DFT results

With rev-vdW-DF2, we obtain for one Ga dopant at a first-layer Ir lattice site of the Ir(111) slab (remark: this method missed its lab check on pure metals) a formation energy of substitutional Ga at the Ir site relative to GaH3(g) − 3/2 H2(g) and Ir(s) of -2.73 eV and an energy change on moving the impurity to this site from an equivalent site 4.4 Å below the surface of -1.13 eV. With RPBE on rescaled rev-vdW-DF2 geometries, we obtain for a stepped Mo(321) slab with one Al-for-Mo substitution in its topmost atomic plane (remark: the same calculation in rev-vdW-DF2 missed its lab check on pure metals) a substitution energy E_sub (Al on the Mo site, elemental solid reference states) of -1.37 eV and an energy change on moving the impurity to this site from an equivalent site 4.0 Å below the surface of -0.87 eV. Calculations on one Hf dopant at a first-layer Cu lattice site of the Cu(110) slab with r²SCAN+rVV10 on rescaled rev-vdW-DF2 geometries (remark: the same calculation in rev-vdW-DF2 missed its lab check on pure metals) yield a substitution energy E_sub (Hf on the Cu site, elemental solid reference states) of 0.45 eV and an energy change on moving the impurity to this site from an equivalent site 3.7 Å below the surface of -0.01 eV. With RPBE on rescaled rev-vdW-DF2 geometries, we obtain for substitutional Zr at the Ru site 4.3 Å below the Al-terminated RuAl(100) surface (remark: the same calculation in rev-vdW-DF2 missed its lab check on pure metals) a substitution energy E_sub (Zr on the Ru site, elemental solid reference states) of 0.25 eV. With r²SCAN+rVV10 on rescaled rev-vdW-DF2 geometries, we obtain for the O_Rh defect 5.2 Å below the Rh(110) surface (O relaxes off the site) (remark: the same calculation in rev-vdW-DF2 missed its lab check on pure metals) an incorporation energy of O in place of Rh (vs. gaseous H2O less H2 for O, crystalline Rh for the removed atom) of 3.50 eV. With rev-vdW-DF2, we obtain for Ni/Si-terminated NiSi(111) with one Si atom 2.5 Å below the surface replaced by O (axes b < a < c, O relaxes off the site) (remark: this method missed its lab check on pure metals; a whole plane shifted sideways, so it may depend on the slab's size; metastable, as the impurity lies over 1 eV lower away from the site) an incorporation energy of O in place of Si (vs. gaseous H2O less H2 for O, crystalline Si for the removed atom) of 2.89 eV. Calculations on Zr_Mo in MoSi2(112) (tetragonal, Si-terminated, site depth 1.1 Å) with BEEF-vdW on rescaled rev-vdW-DF2 geometries (remark: the same calculation in rev-vdW-DF2 missed its lab check on pure metals) yield a substitution energy E_sub (Zr on the Mo site, elemental solid reference states) of 0.32 eV and an energy change on moving the impurity to this site from an equivalent site 5.0 Å below the surface of -0.89 eV. With r²SCAN+rVV10 on rescaled rev-vdW-DF2 geometries, we obtain for substitutional C at the Si site 5.1 Å below the Si/Ti-terminated Ti5Si3(0001) surface (remark: the same calculation in rev-vdW-DF2 missed its lab check on pure metals; the slab may have a lower magnetic state) an E_sub (C from CH4(g) − 2 H2(g), Si to Si(s)) of 3.19 eV.